First-principles data

DFT-r2SCAN predicts that the (210) surface of Mg2Ir5GeB2 [P4/mbm] (ending in Mg over 2 Ir (out of Ir3Ge) and Mg) has an electron work function of 4.63 eV.
DFT-r2SCAN predicts that the (11$\bar{2}$0) surface plane of LaMgPt [P$\bar{6}$2m] (terminated by 2 Mg, with 3 Pt beneath) has an electron work function of 3.33 eV.
DFT-r2SCAN gives the (0001) surface plane of Ba$_3$Rh$_2$RuO$_9$ [R3m] (terminated by a half-occupied layer of O, with Ba beneath) an electron work function of 4.06 eV.
DFT-r2SCAN gives the (001) surface plane of CaAuSn [Imm2] (terminated by a half-occupied layer of Ca, with 2 Au beneath) an electron work function of 3.11 eV.
r²SCAN+rVV10 gives the (100) surface plane of antiperovskite Sr$_3$SnO [Pm$\bar{3}$m] (terminated by a half-occupied layer of Sr$_2$O, with SrSn beneath) an electron work function of 1.93 eV.
r²SCAN+rVV10 predicts that the (001) surface plane of SrPdPtBi$_2$ [P2$_1$/m] (Sr-terminated, with Bi beneath) has an electron work function of 2.48 eV.
DFT-r2SCAN predicts that the (101) surface plane of ZrCr$_2$ [I4$_1$/amd] (terminated by a half-occupied layer of Cr, with Zr beneath) has an electron work function of 3.15 eV.
DFT-r2SCAN predicts that the (110) surface of A15 Mo3Al [Pm-3n] (ending in Mo over Mo and Mo) has an electron work function of 3.88 eV.
DFT-r2SCAN gives the (001) surface plane of ZnCrN$_2$ [Pna2$_1$] (ZnCr-terminated, with N beneath) an electron work function of 2.91 eV.
DFT-r2SCAN predicts that the (111) surface of LiRhGa2 [Fm-3m] (ending in Ga over Rh) has an electron work function of 4.52 eV.
DFT-r2SCAN predicts that the (110) surface plane of Sc$_5$In$_2$Te$_2$ [Cmce] (Sc-terminated, with Sc and In beneath) has an electron work function of 3.18 eV.
DFT-r2SCAN gives the (010) surface plane of W$_2$C (ditungsten carbide) [Pnnm] (W-terminated, with C beneath) an electron work function of 4.12 eV. As measured, W2C (phase not stated) has a work function of 4.58 eV (Richardson value, A = 190 A/cm2K2, thermionic emission).